Simulation summary

| crystal | symmetry | system | theory | remark | result | lab value |
|---|---|---|---|---|---|---|
| Zn4Sn2SeS3Cl8 | Pm | - | an independent-particle absorption spectrum (r²SCAN+rVV10, shifted to HSE06's gap) | - | calculated absorption onset offset E_onset − Eg 0.86 eV; 589 nm birefringence 0.159; real refractive index (589 nm) 2.22 | - |
| LiLaGaNbN4 | No. 144 | - | an independent-particle absorption spectrum (r²SCAN, shifted to HSE06's gap) | - | calculated absorption onset offset E_onset − Eg 0.36 eV; 589 nm birefringence 0.009; real refractive index (589 nm) 2.60 | - |
| KIn3Se3 | No. 58 | - | an independent-particle absorption spectrum (r²SCAN, shifted to HSE06's gap) | - | calculated absorption onset offset E_onset − Eg 0.07 eV; 589 nm birefringence 0.411; real refractive index (589 nm) 3.44 | - |
| B-V2O5 | C2/c | gap: HSE06, wavelength: 248, thickness: 500 | an independent-particle absorption spectrum (r²SCAN+U, shifted to HSE06's gap) | - | calculated absorption onset offset E_onset − Eg 0.20 eV; real refractive index (248 nm) 2.80; 248 nm birefringence 1.218 | V2O5 (Pmmn): refractive index = 2.42 |
| LiPr2FeO6 | No. 14 | gap: own, wavelength: 633, thickness: 200 | r²SCAN | 4f levels left out | calculated absorption onset offset E_onset − Eg 0.13 eV; calculated Kane energy at the minimum direct band gap 0.04 eV; real refractive index (633 nm) 3.38; 633 nm birefringence 0.592 | - |
| KUS3 | No. 62 | - | an independent-particle absorption spectrum (r²SCAN, shifted to HSE06's gap) | - | calculated absorption onset offset E_onset − Eg 0.40 eV; 589 nm birefringence 0.193; real refractive index (589 nm) 2.56 | - |
| Mn2PtO6 | No. 162 | gap: own, wavelength: 589, thickness: 500 | r²SCAN+U | - | calculated absorption onset offset E_onset − Eg 0.22 eV; calculated Kane energy at the minimum direct band gap 0.00 eV; real refractive index (589 nm) 3.63; 589 nm birefringence 0.138 | - |
| La3TaV2O9 | No. 14 | gap: own, wavelength: 589, thickness: 50 | r²SCAN+U | - | calculated absorption onset offset E_onset − Eg 0.13 eV; calculated Kane energy at the minimum direct band gap 0.01 eV; real refractive index (589 nm) 1.71; 589 nm birefringence 0.381 | - |
| CuSbTeS | No. 156 | - | an independent-particle absorption spectrum (r²SCAN, shifted to HSE06's gap) | - | calculated absorption onset offset E_onset − Eg 0.14 eV; 589 nm birefringence 0.007; real refractive index (589 nm) 4.84 | - |
| TlLaMo2O8 | No. 82 | - | an independent-particle absorption spectrum (r²SCAN, shifted to HSE06's gap) | - | calculated absorption onset offset E_onset − Eg 0.18 eV; 589 nm birefringence 0.079; real refractive index (589 nm) 2.28 | - |
| MgTeBr | P2/m | - | an independent-particle absorption spectrum (r²SCAN+rVV10, shifted to HSE06's gap) | - | calculated absorption onset offset E_onset − Eg 1.65 eV; 589 nm birefringence 0.425; real refractive index (589 nm) 2.45 | - |
| lithium niobite (LiNbO2) | - | gap: G0W0, wavelength: 1550, thickness: 500 | an independent-particle absorption spectrum (r²SCAN, shifted to G0W0's gap) | - | calculated absorption onset offset E_onset − Eg 0.00 eV; real refractive index (1550 nm) 2.81; 1550 nm birefringence 0.984 | - |
| Lu2ZnS4 | No. 166 | gap: HSE06, wavelength: 400, thickness: 500 | an independent-particle absorption spectrum (r²SCAN, shifted to HSE06's gap) | - | calculated absorption onset offset E_onset − Eg 1.21 eV; real refractive index (400 nm) 2.72; 400 nm birefringence 0.033 | - |
| Hg2CdSeS2 | No. 36 | - | an independent-particle absorption spectrum (r²SCAN+rVV10, shifted to HSE06's gap) | - | calculated absorption onset offset E_onset − Eg 0.04 eV; 589 nm birefringence 0.022; real refractive index (589 nm) 2.73 | - |
| Y4Si3H4Br4F10 | No. 2 | - | an independent-particle absorption spectrum (r²SCAN, shifted to HSE06's gap) | - | calculated absorption onset offset E_onset − Eg 0.02 eV; 589 nm birefringence 0.362; real refractive index (589 nm) 1.88 | - |
| Tl4HfTiO6 | Amm2 | - | an independent-particle absorption spectrum (r²SCAN, shifted to HSE06's gap) | - | calculated absorption onset offset E_onset − Eg 1.33 eV; 589 nm birefringence 0.063; real refractive index (589 nm) 2.22 | - |
| Na2N2O3 | No. 2 | gap: HSE06, wavelength: 589, thickness: 500 | an independent-particle absorption spectrum (r²SCAN+rVV10, shifted to HSE06's gap) | - | calculated absorption onset offset E_onset − Eg 0.03 eV; real refractive index (589 nm) 1.73; 589 nm birefringence 0.614 | - |